* MgHfPd2 in Fm-3m, +3% biaxial strain in the (111) plane: HSE12+SOC density of states within about 0.2 eV of the Fermi energy 0.418 states/eV per atom, mean magnitude of the group velocity on the Fermi surface 7.738 10⁵ m/s, ΔE vs. the undeformed cell 17.23 meV atom⁻¹, direction-averaged in-plane stress σip (positive for tension) 5.496 GPa
* CaCu2SiAs in I4mm: r2SCAN atomic volume 16.7 Å³/atom
* Sc2AlInO6 in P21/c: PBEsol VRH shear modulus G 76.77 GPa, Hill Young's modulus EH 202.3 GPa, max. Γ phonon freq. (computed cell) 685.2 cm-1, ν (Hill average) 0.317, polycrystalline longitudinal sound velocity 7.445 km s⁻¹, shear sound speed (polycrystalline) 3.851 km s⁻¹
* LiInTe2 in R-3m: PET-MAD-S 1.6 (machine-learned potential) (remark: without LO-TO splitting) highest optical phonon frequency at Γ 237 cm-1
* lead metaniobate (PbNb2O6) in C2/m: HSE06 lowest zone-center optical phonon frequency (negative if imaginary) 47.48 cm-1
* Al3GaPAs3 in R3m: PBEsol calculated Eg^dir 1.205 eV
* HfCoGa5 in P4/mmm: WC density of states within about 0.2 eV of the Fermi energy 0.360 states/eV per atom
* MgBe4S2Se3 in Imm2: PBEsol B0 77 GPa